Within HSE06 on r2SCAN geometries, an O atom (bonded to 1 In, 2 Ga and 1 Zn; 2.63 Å from the defect) at an O vacancy holding one H (charge +1; as H on metal; the missing O was bonded to 3 In and 1 Zn; nearest metals Zn at 1.8 Å, In at 2.2 Å, In at 2.3 Å, In at 2.5 Å and In at 3.6 Å) in amorphous In-Ga-Zn oxide (In:Ga:Zn = 5:1:3) (remark: such values missed their lab check; a learned potential made the glass) is found to have an electric quadrupole coupling constant C_Q of the O-17 nucleus of 2.89 MHz. Within LAK on r2SCAN geometries, an O atom (bonded to 2 In and 1 Ga; 1.61 Å from the defect) at interstitial H (charge +1; as a hydroxyl; nearest metals Ga at 2.5 Å, In at 2.6 Å, In at 2.6 Å, In at 2.9 Å and In at 2.9 Å) in amorphous indium gallium oxide with an atomic In:Ga ratio of 1:2 (remark: such values missed their lab check; a learned potential made the glass; includes a lasting rearrangement of the glass) is found to have an electric quadrupole coupling constant C_Q of the O-17 nucleus of 4.12 MHz. An O atom (bonded to 3 In and 1 Zn at 2.09 to 2.35 Å) in a-In–Ga–Zn–O with cation ratio In:Ga:Zn = 4:2:3 (pristine structure from quench run 6) was studied in HSE06 on r2SCAN geometries (remark: such values missed their lab check; a learned potential made the glass), where its electric quadrupole coupling constant C_Q of the O-17 nucleus equals -2.39 MHz. Within r2SCAN with semicore states, an O atom (bonded to 2 In, 1 Ga and 1 Zn at 1.84 to 2.45 Å) in InGaZnO4 in a low-density amorphous state at 5.53 g/cm³ (pristine structure from quench run 5) (remark: such values missed their lab check; a learned potential made the glass) is found to have an electric quadrupole coupling constant C_Q of the O-17 nucleus of 3.47 MHz.